DFT results

* ZnRhZr (001) (space group Cmcm, #63): r2SCAN+rVV10 work function Φ 4.2 eV
* Pt2LaBa (space group Pmmn, #59): r2SCAN ΔHf -1.1 eV per atom
* AlScF6 (01-12) (space group R-3, #148): r2SCAN+rVV10 IP 10.4 eV
* OV⁰ in strained 3C-SiC (3 side C atoms, ε = (−1.5, −1.5, +1)%): ΔSCF r2SCAN ZPL 1.138 eV